Task: estimate the PBEsol result for hexagonal AlCo4Si in P-6m2 (remark: doubtful).
Answer: formation energy per atom -0.3 eV per atom

Task: estimate the PBE result for rhombohedral MgPbI4 in R-3m (remark: doubtful: it includes the strain energy of another functional's geometry).
Answer: formation energy per atom -1.0 eV per atom

Q: What does SCAN give for tetragonal Au2SrAs2 in P4/nmm (remark: doubtful: it includes the strain energy of another functional's geometry)?
A: The formation energy per atom is -0.7 eV per atom.

Task: estimate the PBE+U result for orthorhombic VCsO2 in Cmce.
Answer: formation energy per atom -2.2 eV per atom